tetragonal Ca₈Sb₅Te in I4̄, No. 82
functional: r2SCAN+rVV10
remark: metallic, and in good metals electrons carry most of the heat
bulk-to-shear modulus ratio: 1.82
vl: 4.22 km s⁻¹
transverse wave speed cT: 2.37 km s⁻¹
average elastic wave velocity vm: 2.64 km s⁻¹
Debye temperature (ΘD): 253 K
κL,min: 0.52 W/mK

tetragonal lithium bismuth palladium oxide LiBiPd₂O₄ in P4/nmm, No. 129
functional: r2SCAN
C11: 127 GPa
C12: 88.4 GPa
C13: 66.3 GPa
C33: 89.7 GPa
C44: 38.0 GPa
C66: 50.0 GPa

K3Na3MgCl8 in R-3m
functional: HSE06
calculated electronic band gap: 6.47 eV

cubic potassium nickel chloride K₂NiCl₆ in Fm3̄m, No. 225
functional: r2SCAN+U+rVV10
electron DOS mass mde: 1.5 m_0
conduction-band effective DOS at 300 K: 4.6e+19 cm⁻³
energy distance from the lowest conduction band to the next: 0.76 eV
hole effective mass: 1.7 m_0
effective hole mass for density of states calculations: 6.7 m_0
effective density of states at the valence band edge at 300 K: 4.4e+20 cm⁻³